cubic Laves phase ZrW2 by PBE → energy of formation -0.14 eV/atom
Cs2Nb2O5S (space group P-1) by r²SCAN+rVV10 → energy of formation -2.54 eV/atom
orthorhombic potassium phosphate tribasic (K3PO4) (space group Pmmn, orthorhombic) by r2SCAN → energy of formation -2.37 eV/atom; vs experimental value: K3PO4 (Pnma): formation enthalpy -1950.2 kJ/mol, or -2.5266 eV/atom (298.15 K)
tetragonal CuPS3 (space group P42/mnm, tetragonal) by r2SCAN → energy of formation -0.17 eV/atom
alpha-tin monoxide by r2SCAN → energy of formation -1.36 eV/atom; vs experimental value: formation enthalpy -280.7 kJ/mol, or -1.455 eV/atom (298 K)
LuSc3N4 (space group R-3m) by r2SCAN → energy of formation -2.13 eV/atom
tetragonal Sr3Be4N4Te (space group I4/mcm, tetragonal) by r2SCAN → energy of formation -1.33 eV/atom
Bi2Hg5Si4F36 (space group P-3) by HSE06+D3 → energy of formation -2.37 eV/atom